First-principles data

| Compound | Space group | Theory | Formation energy per atom [eV per atom] |
|---|---|---|---|
| silver bismuth telluride AgBi2Te4 | R-3m | r2SCAN meta-GGA | -0.2 |
| SrCaSiO4 | Pnma | r2SCAN meta-GGA | -3.3 |